## C on Si's site near the interface of nitrided SiO2 on 4H-SiC(11-20), 3.7 Å into the 4H-SiC from interface 2, at a site bonded to 4 C
DFT-HSE06 results
remark: one site in one model; shallow levels aren't counted
equilibrium defect charge for any Fermi-level position in the band gap of 4H-SiC: 0.00 e

## a C dangling bond (backed by three Si) with added F near the interface of Al2O3 on 4H-SiC(0001), 1.1 Å into the 4H-SiC from interface 2, the C face, (000-1), of 4H-SiC against Al2O3
HISS results
remark: one site in one model; shallow levels aren't counted; a lower structure may be missing; the passivant also bonds to other atoms
equilibrium defect charge for any Fermi-level position in the band gap of 4H-SiC: 0.00 e